Simulation summary

Q: What does r2SCAN+rVV10//rev-vdW-DF2 give for the reaction Ru(Me-amd)(CO)* → Ru(Me-amd)* + CO* on Ru(10-11) (Me-amd: N,N'-dimethylacetamidinate) (remark: the same calculation in rev-vdW-DF2 missed its lab check; close to its periodic image, so may depend on the cell's size)?
A: The energy barrier for the surface reaction from the adsorbed initial state is 0.58 eV.